KIn5Se8 in C2/m, #12 | r²SCAN+rVV10 | volume 27 Å³/atom
SrLaCuGaO5 in Cm, #8 | r²SCAN shifted to the HSE06 gap | onset of direct absorption at 1 per μm 3.70 eV | calculated onset above band gap 0.68 eV | onset of direct absorption at 10 per μm 3.78 eV | direct absorption at 589 nm 0.00 per μm | efficiency of an ideal solar cell 0.5 μm thick by direct absorption 0.4 %